Computed values

Within r²SCAN, a dilute Cu solute in W2Si (space group I4/mcm) is found to have a heat of solution of Cu of 0.60 eV, a heat of solution of Cu at saturation of 0.60 eV, a change of volume by one atom of Cu of 0.2 Å³ and an excess of the heat at saturation over that from the element of 0.00 eV. Ir2ThCa2 (space group I4/mmm) was studied in r²SCAN, where its shear modulus equals 19 GPa and its Young's modulus equals 51 GPa.